- Br1 Cl2 O1 Rb5 (space group #71): r²SCAN+rVV10 electron mass (along a) 0.41 m_e, electron mass (along b) 0.44 m_e, electron mass (along c) 0.47 m_e
- Ra1 S3 Sr2 (space group #164): r²SCAN+rVV10 shifted to the HSE06 gap refractive index at 589 nm (across c) 2.17, refractive index at 589 nm (along c) 2.18
- Br3 Cl2 H1 Rb6 (space group #12): r²SCAN+rVV10 hole mass (at 4° from the normal to the ab plane) 19 m_e, hole mass (along b) 35 m_e, hole mass (at 4° from a) 38 m_e
- Ba2Ho(BO3)2Cl (space group P21/m): r²SCAN shifted to the HSE06 gap (remark: 4f levels left out) onset of direct absorption at 1 per μm 6.38 eV, computed onset above band gap 0.56 eV, onset of direct absorption at 10 per μm 7.41 eV, direct absorption at 589 nm 0.00 per μm, efficiency of an ideal solar cell 0.5 μm thick by direct absorption 0.0 %
- Ag1 As1 Li2 S4 (space group #121): DFT-r2SCAN electron density of states mass 1.2 m_e, effective density of conduction states at 300 K 3.5e+19 per cm³, distance to the next conduction band 1.52 eV, hole mass 1.5 m_e, hole density of states mass 3.9 m_e, effective density of valence states at 300 K 1.9e+20 per cm³
- Ag1 Ga3 Pd5 (space group #193): DFT-r2SCAN plasma frequency 5.16 eV, rms Fermi velocity 6.78 ×10⁵ m/s, resistivity times mean free path 13.4 ×10⁻¹⁶ Ω m², lowest plasma frequency 4.78 eV, highest plasma frequency 5.34 eV, resistivity times mean free path along best axis 12.9 ×10⁻¹⁶ Ω m²
- Au5 Ca1 Mg4 (space group #123): DFT-r2SCAN reflectance (450 nm) 82 %, reflectance (550 nm) 79 %, reflectance (633 nm) 78 %, reflectance (650 nm) 78 %
- Cu2 Fe1 Pt8 (space group #12): DFT-r2SCAN bulk modulus 239 GPa
- Al5 Co6 V1 (space group #65): DFT-r2SCAN nearest neighbours (V–Co) 2.43 Å, nearest neighbours (Co–Al) 2.45 Å
- Co3 Te8 (space group #148): DFT-r2SCAN states at the Fermi level 0.18 per eV per atom
- As6 Pt4 Sr1 (space group #15): DFT-r2SCAN electrons per atom (filled shells, Pt 5d) 8.9, band centre from the valence band top (filled shells, Pt 5d) -3.58 eV, electrons per atom (filled shells, As 4s) 1.7, band centre from the valence band top (filled shells, As 4s) -11.23 eV, electrons per atom (filled shells, As 4p) 3.5, band centre from the valence band top (filled shells, As 4p) -3.70 eV
- C₃H₄CdIN₃S (space group #14): DFT-r2SCAN r2SCAN gap without the coupling 3.93 eV
- BaMnPuO6 (space group P-31c): r²SCAN+U sizes of spin moments (with spin-orbit coupling, Mn) 2.60 μB, sizes of spin moments (with spin-orbit coupling, Pu) 2.00 μB, net spin moment (with spin-orbit coupling) 4.89 μB per formula unit
- Al1 Mg2 Zn1 (space group #8): DFT-r2SCAN width of hyperbolic range 0.00 eV, mean interband ε2 from 800 to 2500 nm 65
- Ba1 Co1 O6 Sr1 W1 (space group #160): DFT-HSE06 computed band gap 3.2 eV
- Ag5 Ga2 In1 (space group #71): DFT-r2SCAN reflectance (450 nm) 77 %, reflectance (550 nm) 78 %, reflectance (633 nm) 80 %, reflectance (650 nm) 80 %